First-principles data

According to rev-vdW-DF2, Mg5Zn(110) surface in #123 (t_film = 8.9 Å) has a work function of 4.05 eV.
According to PBEsol, Ca3Ag2F8(100) surface in #10 (t_film = 20.0 Å) has a conduction band minimum below the vacuum level of 3.66 eV.
At the PBEsol level, ordered PbS0.2Se0.8 in #87 shows a calculated energy of the lowest unoccupied state relative to the highest occupied state of 0.176 eV.
According to PBEsol, Cd2Zn3S4Se in #44 has an average electron effective mass of 0.13 mₑ.
According to PBEsol+DMFT, CoSn2 in I4/mcm has a largest persistent d-electron local moment in the paramagnet of 0.175 μ_B and a largest unscreened (instantaneous) d-shell local moment of 1.392 μ_B.
According to HSE06, the (11-20) surface of In3GaPAs3 in P3m1 (10.5 Å film) has a calculated smallest valence-to-conduction band gap at the same k-point of 1.616 eV.
According to optB88-vdW, CaLaPd2As2 in P-3m1 has an average DOS within approximately ±0.4 eV of the Fermi level of 0.360 states/eV per atom.
At the HSE06 level, the point defect Re_Pd in orthorhombic PdSe2 (1 out of 8) (remark: doubtful: it includes the strain energy of another functional's geometry) shows a substitution energy of 0.22 eV.
At the HSE06 level, Cu substituting for Mg in BaMgSi in Pnma (1 in 8) shows a calculated widest band gap in the vicinity of the Fermi level of 0.236 eV and a calculated energy of the lowest unoccupied state relative to the highest occupied state of 0.000 eV.
At the LDA level, W substituting for Pu in PuBi in Fm-3m (1 in 16) shows an average DOS within approximately ±0.4 eV of the Fermi level of 3.774 states/eV per atom, a spin polarisation of the electronic states near the Fermi level of 92.11 % and a max. atomic spin moment m_s of 5.026 μ_B.
According to HSE06, the point defect H_i⁰ in LaCu5 in #216 (cell size N_atoms = 24) has an average DOS within approximately ±0.4 eV of the Fermi level of 0.336 states/eV per atom.
At the r²SCAN+SOC level, the point defect V_Hf⁰ (site 2 of 2) in Hf2TiMo3N6 in #1 (cell size N_atoms = 36) shows an average DOS within approximately ±0.4 eV of the Fermi level of 0.353 states/eV per atom.